Calculated properties

formula & space group & theory & theoretical bandgap [eV] \\
\hline
SiAsS & P1̄ & HSE & 1.94 \\
CoFePaO₆ & P4₂nm & HSE & 1.68 \\
NaCuPtO₄ & Imma & HSE & 2.02 \\
Tl₂PdCl₆ & Fm3̄m & HSE & 1.71 \\
Cs2ThBr4F2 & C2/m & r2SCAN+rVV10 & 4.67 \\
CsBiBe₂Br₈ & R3̄ & HSE & 3.72 \\
InCrSe₃ & Cmc2₁ & HSE & 1.27 \\
thiospinel CuHf₂S₄ & - & HSE & 0.00 \\